Calculations on Ba2SrMnS5O [I4mm] with DFT-r2SCAN (remark: doubtful: it includes the strain energy of another functional's geometry) yield an enthalpy of mixing ΔH_mix from the Fm-3m end members Ba2SrMnO6 and Ba2SrMnS6 of -6.348 meV/atom.